{"formula": "AlIn3P3Sb", "sg": "Pm", "case": "-2.4% uniaxial strain along [100]", "xc": "PBE0", "computed band gap [eV]": 1.64}
{"formula": "TiNi5", "sg": "Cmmm", "case": "uniaxially strained by -1% along [001]", "xc": "HSE06", "lowest optical phonon at the zone centre (negative if imaginary) [cm⁻¹]": 168.6}
{"formula": "La2Rh6BC", "sg": "Fm-3m", "case": "in the unit cell of Sm2Rh6BC", "xc": "GGA-PBEsol", "computed band gap [eV]": 0.00}
{"formula": "YInGaAlP4", "sg": "Pm", "xc": "LDA", "remark": "doubtful", "electron effective mass [m_e]": 0.17}
{"formula": "CdHfN2", "sg": "P3m1", "xc": "SevenNet-0 (machine-learned potential)", "volume [Å³/atom]": 13.8}
{"formula": "Zr2MoS6", "sg": "C2/m", "xc": "r²SCAN", "density of states within about 0.2 eV of the Fermi level [states/eV per atom]": 0.344, "spin polarisation near the Fermi level [%]": 99.86, "largest spin moment on one atom [μB]": 1.519}
{"formula": "ordered Mg2.5Cd0.5Pt2Au", "sg": "I4/mmm", "xc": "r²SCAN", "formation energy [eV/atom]": -0.72}
{"formula": "Al3TaO7", "sg": "C2221", "xc": "HSE06", "lowest optical phonon at the zone centre (negative if imaginary) [cm⁻¹]": -267.0}
{"formula": "Ba2CaRuO6", "sg": "I4/m", "xc": "LDA", "remark": "not the ground state", "density of states within about 0.4 eV of the Fermi level [states/eV per atom]": 0.509, "spin polarisation near the Fermi level [%]": 29.71, "largest spin moment on one atom [μB]": 0.894}
{"formula": "rock-salt tin arsenide", "xc": "HSE06", "computed band gap [eV]": 0.00}
{"formula": "Sn5Ge4C3", "sg": "Cm", "xc": "HSE06", "remark": "doubtful", "density of states within about 0.4 eV of the Fermi level [states/eV per atom]": 0.227}
{"formula": "K2BiO3F", "sg": "I4mm", "xc": "GGA-PBEsol", "bulk modulus [GPa]": 57}
{"formula": "Pb3CdTe4", "sg": "Pmmm", "xc": "GGA-PBEsol", "volume [Å³/atom]": 31.8}
{"formula": "ordered Mg0.25Cd0.25Zn0.5Te", "sg": "R3m", "xc": "r²SCAN", "electron effective mass [m_e]": 0.12}
{"formula": "NaGaAs", "sg": "C2/m", "case": "ε_biax = -2% in the (001) plane", "xc": "GGA-PBEsol", "remark": "without LO-TO splitting", "highest zone-center phonon [cm-1]": 268}
{"formula": "TiSSe", "sg": "R-3m", "xc": "HSE06+D3(BJ)", "computed band gap [eV]": 0.00}